the gas-phase addition MoOF4 + SiH4 → Mo(SiH3)(OH)F4 by ωB97X-D3(BJ) (remark: a species has a lower, rearranged form) → H···Si separation in the product after cleavage of this bond 3.52 angstrom, H–Si Mayer bond order in the product (broken bond) 0.00, d(Mo–Si) of the new bond in the product 2.54 angstrom, Mo-Si Mayer BO (bond formed, product) 0.87, d(H–O) of the new bond in the product 0.97 angstrom, H-O Mayer BO (bond formed, product) 0.91
a Si dangling bond (backed by two Si and one Ge) near the interface of HfO2/SiO2 on Si0.75Ge0.25(001) strained to Si, 0.4 Å into the Si0.75Ge0.25 from interface 1, the upper (001) face of Si0.75Ge0.25 against SiO2, total charge +1, reaction: Si-H + H on an anion → bare Si + H2 by HISS (remark: one path at one site in one model; the reactants have a lower arrangement; the same calculation in HSE06 missed its lab check) → energy of the initial configuration referenced to the lone neutral dangling bond, a free H₂ molecule and a hole at the Si₀.₇₅Ge₀.₂₅ VBM -0.42 eV